Formula; Symmetry; System; Functional; Valence band maximum below the vacuum level [eV]; experiment
CuI; #156; 2D slab, 2-layer stack; r2SCAN+D3(BJ); 4.9; CuI (F-43m): ionisation energy 6 eV (photoemission threshold)